Nb adatom on Al/Nb-terminated D022 Al3Nb(112), surface reconstruction not considered | PBEsol + transition-state theory with r2SCAN vibrations (remark: the same calculation in r2SCAN missed its lab check on pure metals' adatoms; its lowest form is Nb on Al's site plus Al adatom; a lower path may exist; uses lower magnetic states in which it wasn't relaxed) | log10 of the defect diffusion coefficient along [11-1] in cm²/s at 300 °C -16.4 | log10 of the mass-transfer surface diffusivity δs·Ds in cm^3/s along [11-1] at 100 °C, stoichiometric composition -59.9 | log10 of the mass-transfer surface diffusivity δs·Ds in cm^3/s along [11-1] at 300 °C, stoichiometric composition -42.1 | log10 of the mass-transfer surface diffusivity δs·Ds in cm^3/s along [11-1] at 400 °C, stoichiometric composition -37.2
TaSi2 (tantalum disilicide) (No. 180), Vac_Si center | PBEsol + transition-state theory with r2SCAN vibrations (remark: the same calculation in r2SCAN missed its lab check on diffusion in compounds) | log10(D_defect,c / cm² s⁻¹) at 300 °C -9.8
ScAl (No. 221), Al_Sc–V_Sc defect complex | RPBE + transition-state theory with r2SCAN vibrations (remark: the same calculation in r2SCAN missed its lab check on diffusion in compounds) | base-10 logarithm of the defect diffusivity in cm²/s at 300 °C -13.5
TiSi2 (titanium disilicide) (No. 63), Vac_Si center | PBEsol + transition-state theory with r2SCAN vibrations (remark: the same calculation in r2SCAN missed its lab check on diffusion in compounds) | log10(D_defect,c / cm² s⁻¹) at 300 °C -5.4